First-principles data

In2AlAs2Sb (P3m1), P = 3 GPa / PET-MAD-S 1.6 (machine-learned potential) / wavenumber of the lowest-lying optical phonon at the Brillouin zone centre (negative if imaginary): 31.83 cm-1
GaInY2N4 (P2/m) / PBEsol / wavenumber of the lowest-lying optical phonon at the Brillouin zone centre (negative if imaginary): -44.03 cm-1 / ε_∞ (isotropic average): 9.039 / n_avg (long-wavelength limit, mean over directions): 3.006
SnZn2S3 (P3m1) / MACE-MPA-0 (machine-learned potential) / wavenumber of the lowest-lying optical phonon at the Brillouin zone centre (negative if imaginary): 22.01 cm-1
Ni3Ga intermetallic (Pm-3m) / PBE / wavenumber of the lowest-lying optical phonon at the Brillouin zone centre (negative if imaginary): 170.4 cm-1
GeSi3 (R3m), (0001) biaxial strain, ε = -1.5% / SevenNet-l3i5 (machine-learned potential) / wavenumber of the lowest-lying optical phonon at the Brillouin zone centre (negative if imaginary): 109.0 cm-1
Cd2MgSSe2 (I-4m2) / PBE / wavenumber of the lowest-lying optical phonon at the Brillouin zone centre (negative if imaginary): 49.43 cm-1
CoAuGa3 intermetallic (P3m1) / MACE-MPA-0 (machine-learned potential) / wavenumber of the lowest-lying optical phonon at the Brillouin zone centre (negative if imaginary): 67.75 cm-1
HfSn2GeO8 (Pmmm) / MACE-MPA-0 (machine-learned potential) / wavenumber of the lowest-lying optical phonon at the Brillouin zone centre (negative if imaginary): 70.99 cm-1
TaNb3As2P2 (Cm), -1.6% uniaxial strain along [010] / PET-OMat-S (machine-learned potential) / wavenumber of the lowest-lying optical phonon at the Brillouin zone centre (negative if imaginary): 120.2 cm-1
rock-salt LaP (Fm-3m), +2.4% biaxial strain parallel to (001), zero out-of-plane strain / RPBE / wavenumber of the lowest-lying optical phonon at the Brillouin zone centre (negative if imaginary): 119.7 cm-1
L10 PtPd (P4/mmm), -1.5% biaxial strain parallel to (001), zero out-of-plane strain / rVV10 / wavenumber of the lowest-lying optical phonon at the Brillouin zone centre (negative if imaginary): 141.8 cm-1
indium selenide (InSe), sheet / LDA / wavenumber of the lowest-lying optical phonon at the Brillouin zone centre (negative if imaginary): 36.76 cm-1
Li2AuGa intermetallic (F-43m), P = 5 GPa / PET-OMAD-S (machine-learned potential) / wavenumber of the lowest-lying optical phonon at the Brillouin zone centre (negative if imaginary): 156.4 cm-1
TaNbBi2 (Imm2) / LDA / wavenumber of the lowest-lying optical phonon at the Brillouin zone centre (negative if imaginary): 81.63 cm-1
magnesium aluminum boride (MgAl3B8) (Pmmm), +3.6% biaxial strain parallel to (001), zero out-of-plane strain / PBEsol / wavenumber of the lowest-lying optical phonon at the Brillouin zone centre (negative if imaginary): 180.5 cm-1
GaB3N2P2 (Imm2), -0.8% biaxial strain in the (010) plane / MACE-MPA-0+D3(BJ) (machine-learned potential) (remark: doubtful: it relaxed to a cell whose proportions differ from the given one's by over 8%) / wavenumber of the lowest-lying optical phonon at the Brillouin zone centre (negative if imaginary): -40.01 cm-1
Si3Sb4 (I-43d) / PET-OMat-S (machine-learned potential) / wavenumber of the lowest-lying optical phonon at the Brillouin zone centre (negative if imaginary): 47.70 cm-1
Mn3Ni3Sn2 intermetallic (P4mm) / PET-OMat-S (machine-learned potential) / wavenumber of the lowest-lying optical phonon at the Brillouin zone centre (negative if imaginary): 107.3 cm-1
sodium strontium phosphide (NaSrP) (P-62m), (0001) biaxial strain, ε = +1% / PBE / wavenumber of the lowest-lying optical phonon at the Brillouin zone centre (negative if imaginary): 84.35 cm-1
Be3MgO4 (Pm) / MACE-MPA-0 (machine-learned potential) / wavenumber of the lowest-lying optical phonon at the Brillouin zone centre (negative if imaginary): 219.1 cm-1
CoAl3 intermetallic (Pm-3m), +1.2% uniaxial deformation along [111] / PBEsol / wavenumber of the lowest-lying optical phonon at the Brillouin zone centre (negative if imaginary): 131.6 cm-1
LaGeAs (I-4m2) / MACE-MPA-0 (machine-learned potential) / wavenumber of the lowest-lying optical phonon at the Brillouin zone centre (negative if imaginary): 35.87 cm-1
SnSi7C8 (Pm), applied [010]–[001] shear of +4.5% / PBE / wavenumber of the lowest-lying optical phonon at the Brillouin zone centre (negative if imaginary): 120.4 cm-1 / ε_∞ (isotropic average): 7.545 / n_avg (long-wavelength limit, mean over directions): 2.747
Al2Ga2SbAs3 (Pm) / PET-OMAD-S (machine-learned potential) / wavenumber of the lowest-lying optical phonon at the Brillouin zone centre (negative if imaginary): 60.47 cm-1